{"compound": "galena (PbS)", "system": "selenium substituting for sulfur, substitution level 1/16", "lab value": "undoped PbS (Fm-3m): band gap = 0.42 eV (300 K)", "method": "HSE06@PBE", "calculated max. energy gap near E_F [eV]": 0.789, "calculated E_gap (HOMO-LUMO) [eV]": 0.789}
{"compound": "GaTe", "system": "Si substituting for Ga (site 2 of 3) in a sheet, 16.7% Si", "method": "PBEsol", "remark": "doubtful", "calculated max. energy gap near E_F [eV]": 0.566}